{"compound": "gadolinium gallium aluminum oxide GdGa2AlO6", "space_group": "R3, No. 146", "system": "at the lattice parameters of InGa2AlO6", "method": "GGA-PBEsol", "max. atomic spin moment ms [Bohr magnetons]": 6.778}
{"compound": "Y11Co4Bi9", "space_group": "Cmmm", "method": "GGA-PBE", "max. atomic spin moment ms [Bohr magnetons]": 0.010}